Computed values

Calculations on As on Si's site near the interface of pseudomorphic Si0.75Ge0.25 on Si(001) (2.0 Å deep on the Si side of interface 1, 4 Si bonds at the site) with TASK (remark: one site in one model; shallow levels aren't counted) yield a stable charge across the gap of Si0.75Ge0.25 of 1 e.
Calculations on a Si dangling bond (backed by three Si, a centre of the Pb family) with added SH near the interface of SiO₂/Si₀.₇₅Ge₀.₂₅(110) strained to Si (d_int = 0.8 Å (in Si₀.₇₅Ge₀.₂₅, from interface #2)) with HISS (remark: one site in one model; shallow levels aren't counted; a lower structure may be missing) yield a stable charge across the gap of Si0.75Ge0.25 of 0.00 e.